Simulation summary

substitutional Ga on Ge site 3 (4 Ti, 2 Ge and 1 Si neighbors) in the amorphous Ti0.50(Si,Ge)0.50 contact film on Si0.5Ge0.5 (sample 4) by a tunnelling model on r2SCAN (unrelaxed) => base-10 logarithm of the contact resistivity in Ω·cm² -9.06